| Compound | Space group | Case | Theory | Result |
|---|---|---|---|---|
| Sn5Si3 | P3m1 | at 2 GPa | GGA-PBE | theoretical density 5.436 g/cm^3; average nearest-neighbor distance ⟨dNN⟩ 2.682 angstrom; mean distance between the Sn site and its first-shell neighbors 3.186 angstrom |
| As4BGa3 | R3m, rhombohedral | - | GGA-PBEsol | theoretical density 5.288 g/cm^3; average nearest-neighbor distance ⟨dNN⟩ 2.304 angstrom; lattice constant a 3.853 angstrom; lattice parameter c 38.07 angstrom; average distance from the Ga site to its 4 nearest neighbors 2.408 angstrom |